Calculated properties

When palladium diphosphide (Pa-3, #205) is calculated with r2SCAN shifted to the HSE06 gap, the refractive index at long wavelengths is 5.13, the electronic permittivity is 26.3, the refractive index at 589 nm is 4.79, the onset of direct absorption at 1 per μm is 1.09 eV, the theoretical onset above band gap is 0.72 eV and the onset of direct absorption at 10 per μm is 1.20 eV.
We ran r2SCAN+rVV10 on C22H26O4 (P-1, #2) and found that its mean Bader charge (C) is 0.17 e, its mean Bader charge (H) is 0.04 e and its mean Bader charge (O) is -1.21 e.
We ran r2SCAN+U on Ba2Pr2Co4O11 (P2/m, #10) and found that its mean Bader charge (Ba) is 1.58 e, its mean Bader charge (Pr) is 2.24 e, its mean Bader charge (Co) is 1.55 e and its mean Bader charge (O) is -1.26 e.
We ran DFT-r2SCAN on ScRh2Sb (P4/mmm, #123) and found that its interband ε2 (0.5 eV) is 43, its interband ε2 (0.75 eV) is 32, its interband ε2 (1 eV) is 23, its interband ε2 (1.25 eV) is 14, its interband ε2 (1.5 eV) is 9.3 and its interband ε2 (2 eV) is 20.
When ScGa (P4/mmm) is calculated with DFT-r2SCAN, the magnetic moment is 0.0 μB/atom.
When CsYP2Se5S2 (C2, #5) is calculated with r2SCAN+rVV10, the distance to the next valence band is 0.06 eV.
We ran r2SCAN+rVV10 on C9H13NOS2 (P2_1/m, #11) and found that its elastic constant (C46) is -0.6 GPa.
We ran DFT-r2SCAN on La8CoPt2 (C2/m, #12) and found that its electrons per atom (filled shells, Pt 5d) is 8.8 and its band centre from the Fermi level (filled shells, Pt 5d) is -3.63 eV.
When RhBi2 (P-1) is calculated with r2SCAN+rVV10, the elastic constant (C45) is -6.7 GPa, the elastic constant (C46) is -7.6 GPa and the elastic constant (C56) is 3.7 GPa.
When AgHgSF (Pmma, #51) is calculated with DFT-r2SCAN, the formation energy is -0.7 eV/atom.
We ran DFT-r2SCAN on SrRh4Sn6 (I-42m) and found that its formation energy is -0.6 eV/atom.
When Ru3Ge7 (Im-3m, #229) is calculated with DFT-r2SCAN, the colour CIELAB (L*) is 69, the colour CIELAB (a*) is 2, the colour CIELAB (b*) is -10 and the colour CIELAB (C*) is 10.
We ran r2SCAN + spin-orbit coupling on C5H12N8O8 (I-4, #82) and found that its r2SCAN gap with the coupling is 4.02 eV.
We ran r2SCAN+rVV10 on KLi2NbSe4 (I-42m) and found that its nearest neighbours (Nb–Se) is 2.41 Å, its nearest neighbours (Li–Se) is 2.65 Å and its nearest neighbours (K–Se) is 3.29 Å.
When C3H3NO2S2 (P2_1/c, #14) is calculated with r2SCAN+rVV10, the hole mass (at 25° from a) is 1.7 m_e and the hole mass (at 12° from [101]) is 3.5 m_e.
We ran DFT-r2SCAN on Sc2AsTe (R-3m, #166) and found that its elastic constant (C11) is 145 GPa, its elastic constant (C12) is 39.5 GPa, its elastic constant (C13) is 50.8 GPa, its elastic constant (C33) is 133 GPa, its elastic constant (C44) is 61.8 GPa and its elastic constant (C14) is 16.5 GPa.
We ran DFT-r2SCAN on Zr2MoIr (Fm-3m, #225) and found that its states at the Fermi level is 0.84 per eV per atom.
We ran DFT-r2SCAN on ZrTa2Nb (P4/mmm) and found that its width of hyperbolic range is 0.00 eV and its mean interband ε2 from 800 to 2500 nm is 37.
When Mg2CoBr6 (P-31m, #162) is calculated with r2SCAN+U+rVV10, the hole mass (in the ab plane) is 6.4 m_e and the hole mass (along c) is 13 m_e.
When Ca3Zr3WN8 (R-3m, #166) is calculated with DFT-r2SCAN, the shear modulus is 122 GPa, the Young's modulus is 294 GPa, the Poisson ratio is 0.21, the density is 5.64 g/cm³, the hydrostatic bulk modulus is 166 GPa and the universal anisotropy index is 0.23.
When CoRuP (F-43m, #216) is calculated with DFT-r2SCAN, the plasma frequency is 5.02 eV, the rms Fermi velocity is 3.42 ×10⁵ m/s and the resistivity times mean free path is 7.66 ×10⁻¹⁶ Ω m².
We ran DFT-r2SCAN on Li2CdSiO4 (Pnma, #62) and found that its gap slope with pressure is 25.7 meV/GPa, its theoretical gap slope with log volume is -2.12 eV, its theoretical least direct gap slope with log volume is -3.65 eV and its hydrostatic bulk modulus is 82.4 GPa.
When BaSrPdIn (R3m, #160) is calculated with r2SCAN+rVV10, the site moments (Pd) is 0.06 μB and the site moments (In) is 0.05 μB.
When MgV2Rh3Sb3 (Cc, #9) is calculated with r2SCAN shifted to the HSE06 gap, the theoretical onset above band gap is 0.24 eV, the onset of direct absorption at 10 per μm is 1.72 eV, the direct absorption at 589 nm is 40 per μm and the efficiency of an ideal solar cell 0.5 μm thick by direct absorption is 26.8 %.
We ran DFT-r2SCAN on Mg2Pd3Ag (Cmmm, #65) and found that its volume is 16 Å³/atom.
When CuMgSnS4 (Imma, #74) is calculated with DFT-HSE06, the sizes of the largest moments within atomic spheres (Cu) is 0.46 μB.
When Pr2Ti2O7 (P21) is calculated with DFT-r2SCAN, the distance to the next valence band is 0.01 eV.
We ran DFT-r2SCAN on ScFeRh2 (Fm-3m, #225) and found that its permittivity at 633 nm (ε1) is 0.03 and its permittivity at 633 nm (ε2) is 23.
We ran r2SCAN+rVV10 on yttrium(III) iodide (R-3, #148) and found that its distance to the next valence band is 0.03 eV.
We ran DFT-r2SCAN on YPdIn (Pnma, #62) and found that its resistivity times mean free path along worst axis is 28.2 ×10⁻¹⁶ Ω m².
We ran r2SCAN+rVV10 on RhVSe4 (Cm, #8) and found that its mean Bader basin volume (Rh) is 14.8 Å³, its mean Bader basin volume (V) is 9.3 Å³ and its mean Bader basin volume (Se) is 24.3 Å³.
When Ni3Rh2B2 (C2/m) is calculated with DFT-r2SCAN, the elastic constant (C11) is 336 GPa, the elastic constant (C12) is 231 GPa, the elastic constant (C13) is 199 GPa, the elastic constant (C22) is 327 GPa, the elastic constant (C23) is 223 GPa and the elastic constant (C33) is 308 GPa.